Calculated properties

KCrSe2 (space group R-3m), +1.5% biaxial strain in the (0001) plane | DFT (PBE) | volume per atom 24.4 Å³/atom